Computed values

HoAl2Si2 (space group P-3m1) was studied in r2SCAN, where its bulk modulus K equals 85 GPa.
La3In4Ge (space group I4/mcm) was studied in r2SCAN, where its average volume per atom equals 28.7 A^3/atom.
BaGeTeO6 (space group P312) was studied in r2SCAN, of the electrons alone, at long wavelengths, where its refractive index anisotropy (Δn) equals 0.113 and its refraction index equals 1.801.
The (10-12) surface of La2GdO3 (space group P-3m1) was studied in r2SCAN (remark: on (10−12), next to Gd and La), where its r2SCAN dissociative adsorption energy of H2 (adjacent fragments) equals -1.16 eV.
The (311) surface of Ni4B3 (space group Pnma) (no spin) was studied in PBEsol, where its workfunction equals 5.09 eV.
Within r2SCAN+rVV10, RhCd12As23 (space group P1) is found to have a bulk modulus K of 48 GPa.
Within r2SCAN, Co21In2B6 (space group Fm-3m) is found to have an average volume per atom of 10.1 A^3/atom.
Within HSE06, Lu3AlO6 (space group R-3) is found to have a calculated lowest direct bandgap of 6.31 eV and a calculated band-gap energy (incl. SOC) of 6.11 eV.
Within optB88-vdW, vanadium diselenide (space group P6_3/mmc) is found to have a calculated E_g of 0.00 eV.
cobalt distannide (space group C2/m) was studied in r2SCAN, where its largest atomic magnetic moment equals 0.96 μB, its J_s equals 0.12 T, its magnitude of the spin polarisation P at the Fermi energy equals 37 % and its ferromagnetic stabilization energy relative to the lowest competing magnetic order equals 17 meV per magnetic atom.
The (111) surface of Cu7Ge (space group Fm-3m) was studied in r2SCAN (remark: on the Cu side of (111), next to Cu), where its activation barrier E_a for dissociative adsorption of H2(g) calculated with the r2SCAN functional equals 0.22 eV, its r2SCAN dissociative adsorption energy of H2 (adjacent fragments) equals -0.60 eV and its r2SCAN saddle-point energy for H2 dissociation equals 0.22 eV.
Sc8NiCu2 (space group C2/m) was studied in r2SCAN, where its E_form equals -0.19 eV atom⁻¹.
Cu2HgAlS4 (space group I-42m) was studied in r2SCAN+rVV10, where its E_form equals -0.59 eV atom⁻¹.
Within r2SCAN, the (20-3) surface of Zr2Cu (space group C2/m) is found to have a γ_surf of 1.84 J m-2.
La4NiSn8 (space group Pmm2) was studied in r2SCAN+rVV10, where its average volume per atom equals 27.7 A^3/atom.
The (111) surface of Mn2Te3O8 (space group C2/c) was studied in r2SCAN, where its adsorption energy of H2O at a cation site equals -0.84 eV, its adsorption energy of CO at a cation site equals -0.40 eV and its relative energy of adsorption ΔE_ad(CO) − ΔE_ad(H2O) at a surface metal or metalloid ion equals 0.44 eV.